- Ir(acac)(CO)2 adsorbed on Si-terminated IrSi(011) (axes b < a < c), acac: acetylacetonate: rev-vdW-DF2 longest C-O bond length in the adsorbate 1.34 angstrom, intra-adsorbate Ir–O bond length 2.13 angstrom, longest Ir-C bond length in the adsorbate 2.01 angstrom
- SiCl2SiCl3* fragmentation step giving SiCl3* + SiCl2* on a CoSi2(110) slab with an Co/Si mixed termination: harmonic transition-state theory on rev-vdW-DF2 (remark: this method missed its lab check on barriers) decadic logarithm of the forward rate coefficient in s⁻¹ at 200 °C 6.5, decadic logarithm of the forward rate coefficient in s⁻¹ at 300 °C 7.6, decadic logarithm of the forward rate coefficient in s⁻¹ at 400 °C 8.4, lg(k_rev/s⁻¹) at 300 °C, site-normalised, unit coverages 3.5
- a-HfO2 slab with 6.7 surface OH per nm², reaction O-H* + Hf(MeCp)2Me(OMe) → O-Hf(MeCp)2(OMe)* + CH4 (Hf(MeCp)2Me(OMe) = methoxo(methyl)bis(methylcyclopentadienyl)hafnium) at a full inhibitor layer of acetic acid (bound by AcOH + OH* → C2H3O2* + H2O; 6.7 per nm²), less one molecule per cell,, 1.19 nm² surface unit cell: rev-vdW-DF2//r²SCAN+rVV10 (remark: not checked against measurements; a lower path may exist; a spectator ligand has slipped on or left its metal; a surface atom is drawn up, over an unknown barrier; an unconfirmed saddle; one patch of a glass that a learned potential made) transition-state energy relative to the separated reactants 1.19 eV, activation barrier from the adsorbed state 1.88 eV, ETS(inhibited) − ETS(uninhibited), each at its best site 1.59 eV
- gas-phase reaction Al(C2H5)2Cl → AlH(C2H5)Cl + C2H4: ωB97M-V//PBE0-D3(BJ) (remark: this method missed its lab check on main-group barriers) ΔH‡(298 K), single step 139.5 kJ/mol
- Si(100)-(2×1), with one H on each dimer atom, C atom (in C5H6F3O2; bonded to 2 C and O) of reacted trifluoroacetylacetone (enol) (turned into C5H6F3O2 (with H from the slab, on Si)), coverage 0.85 per nm²: PBEsol ΔSCF on r²SCAN+rVV10 geometries (remark: not checked against measurements; other products may be lower) core-level C 1s binding-energy shift (relative to C bonded to O and 2 C in gaseous Htfac, 1.31, 1.38 and 1.48 Å from its heavy neighbours) -2.50 eV
- gas-phase reaction CH3CH2OH + cyclo[NHSiH2NHSiH2] → CH3CH2OSiH2NHSiH2NH2, second reactant: a molecular model of a silazane ring of two Si; surface modeled: silicon nitride: CCSD(T)//ωB97X-D3(BJ) (remark: not checked against measurements; a structure keeps a stray imaginary mode) enthalpy of the singlet transition state relative to the separated reactants at 298 K 32.6 kJ/mol
- isolated neutral Sb–Xe diatomic system, lowest-energy state found, classical scattering from the repulsive branch, Xe incident on Sb at rest, as a function of laboratory energy: scalar-relativistic r²SCAN (remark: not checked against measurements) nuclear stopping cross section at 208 eV 646 eV Å², nuclear stopping cross section at 623 eV 1200 eV Å², nuclear stopping cross section at 2078 eV 2240 eV Å², nuclear stopping cross section at 6235 eV 3560 eV Å²
- parallel bilayer of WS2 with its upper layer shifted 1/6 of the cell's long diagonal from AbA AbA stacking, under a vertical pressure of 2 GPa, sites lettered from the bottom, anions in capitals, AbA BcB is at 1/3: r²SCAN+rVV10 (remark: not checked against measurements) stacking energy (enthalpy) relative to AbA BcB 76.60 meV per unit cell, interlayer separation measured between the facing planes of atoms 3.246 angstrom, out-of-plane potential difference (top minus bottom, in vacuum) -14.9 mV